Simulation summary

Formula; System; Method; Remark; Result
pristine (11̄02) facet of α-phase Al₂O₃; "surface Al atom (bonded to 5 O, and to N of the adsorbate; 0.2 Å below the adsorbate-free surface's top heavy atom) beside intact adsorbed pyridine, coverage 0.82 per nm²"; HSE06 ΔSCF on r2SCAN+rVV10 geometries; its calibration, in a metal, may not carry over; Al 2p3/2 core-level binding energy (CLBE, from the surface's pre-adsorption vacuum level, aligned to one measured peak) 78.99 eV
adsorbate-free Co(0001); "Al atom (in AlCl2; bonded to 2 Cl, and to 3 Co of the surface) of the adsorbed product of the step AlCl3 → AlCl2* + Cl*, coverage 1.19 per nm²"; RPBE ΔSCF on r2SCAN+rVV10 geometries; "its lab check passed, but had no case like this; its calibration, in a metal, may not carry over; the product may have lower forms"; BE(Al 2p3/2) relative to the Fermi edge with single-line experimental calibration 73.44 eV